First-principles data

| crystal | case | method | remark | result |
|---|---|---|---|---|
| wurtzite CoO(0001) with 5.7 bridging OH per nm² (a model of cobalt's native oxide) | MoCl5 adsorbed on a full inhibitor layer of acetic acid (bound by AcOH + OH* → C2H3O2* + H2O; 5.7 per nm²), 1.40 nm² cell | r2SCAN+rVV10 | its electronic state is in doubt; the adsorbed precursor is ionized, so this holds only at about one per cell | shortest distance from the molecule's Cl to an inhibitor's H 2.75 Å; vertical position of the precursor's Mo atom relative to the topmost non-hydrogen atom of the unperturbed layer, positive above 2.6 Å; net charge of the adsorbed molecule by Bader charge analysis -0.48 e |
| bare TiN(100) | TiCl4 adsorbed on a full inhibitor layer of aniline (bound by aniline → C6H6N* + ½ H2; 4.5 per nm²), 1.78 nm² cell | r2SCAN+rVV10 | its electronic state is in doubt; the adsorbed precursor has a lower state, perhaps behind a barrier | shortest distance from the molecule's Cl to an inhibitor's H 2.89 Å; vertical position of the precursor's Ti atom relative to the topmost non-hydrogen atom of the unperturbed layer, positive above 3.5 Å; net charge of the adsorbed molecule by Bader charge analysis -0.25 e |
| amorphous HfO2 with 6.7 OH per nm² | MoCl5 adsorbed on a full inhibitor layer of aniline (bound by aniline + OH* → C6H6N* + H2O; 4.2 per nm²), 1.19 nm² cell | r2SCAN+rVV10 | one patch of a glass that a learned potential made; the adsorbed precursor is ionized, so this holds only at about one per cell | shortest distance from the molecule's Cl to an inhibitor's H 2.75 Å; vertical position of the precursor's Mo atom relative to the topmost non-hydrogen atom of the unperturbed layer, positive above 1.0 Å; net charge of the adsorbed molecule by Bader charge analysis -0.54 e |
| clean Mo(110) | MoCl5 adsorbed on a full inhibitor layer of HCOOH (bound by HCOOH → CHO2* + ½ H2; 7.2 per nm²), in-plane cell area 1.54 nm² | r2SCAN+rVV10 | the adsorbed precursor is ionized, so this holds only at about one per cell | shortest distance from the molecule's Cl to an inhibitor's H 2.62 Å; vertical position of the precursor's Mo atom relative to the topmost non-hydrogen atom of the unperturbed layer, positive above 3.3 Å; net charge of the adsorbed molecule by Bader charge analysis -0.79 e |
| amorphous Ta2O5 with 4.7 OH per nm² | MoO2Cl2 adsorbed on a full inhibitor layer of butylphosphonic acid (bound by BuPO3H2 + OH* → PC4H10O3* + H2O; 4.7 per nm²), 1.27 nm² cell | r2SCAN+rVV10 | one patch of a glass that a learned potential made; the slab has a lower form | shortest distance from the molecule's Cl to an inhibitor's H 2.76 Å; vertical position of the precursor's Mo atom relative to the topmost non-hydrogen atom of the unperturbed layer, positive above 0.1 Å; net charge of the adsorbed molecule by Bader charge analysis 0.00 e |
| clean Ru(0001) | MoCl5 adsorbed on a full inhibitor layer of butanethiol (bound by BuSH → C4H9S* + ½ H2; 5.7 per nm²), less one molecule per cell,, in-plane cell area 1.57 nm² | r2SCAN+rVV10 | it binds more strongly between the inhibitors; the adsorbed precursor is ionized, so this holds only at about one per cell | shortest distance from the molecule's Cl to an inhibitor's H 2.55 Å; vertical position of the precursor's Mo atom relative to the topmost non-hydrogen atom of the unperturbed layer, positive above 0.3 Å; net charge of the adsorbed molecule by Bader charge analysis -0.87 e |
| clean W(110) | MoCl5 adsorbed on a full inhibitor layer of ethanol (bound by EtOH → C2H5O* + ½ H2; 6.7 per nm²), less one molecule per cell,, in-plane cell area 1.48 nm² | r2SCAN+rVV10 | it binds more strongly between the inhibitors; the adsorbed precursor is ionized, so this holds only at about one per cell; the reference layer relaxed to a lower form | shortest distance from the molecule's Cl to an inhibitor's H 2.68 Å; vertical position of the precursor's Mo atom relative to the topmost non-hydrogen atom of the unperturbed layer, positive above 2.1 Å; net charge of the adsorbed molecule by Bader charge analysis -0.89 e |
| OH-terminated amorphous SiO₂ (4.1 OH nm⁻²) | MoCl5 adsorbed on a full inhibitor layer of trimethoxy(propyl)silane (bound by Si(nPr)(OMe)3 + H* → SiC5H13O2* + CH4O; 2.8 per nm²), in-plane cell area 1.45 nm² | r2SCAN+rVV10 | one patch of a glass that a learned potential made; the slab has a lower form | shortest distance from the molecule's Cl to an inhibitor's H 2.76 Å; vertical position of the precursor's Mo atom relative to the topmost non-hydrogen atom of the unperturbed layer, positive above 1.6 Å; net charge of the adsorbed molecule by Bader charge analysis -0.02 e |